Computed values

HSEsol predicts that hexagonal Ag<sub>3</sub>CuIn<sub>3</sub> (P6<sub>3</sub>/mmc) has a calculated band gap of 0.0 eV.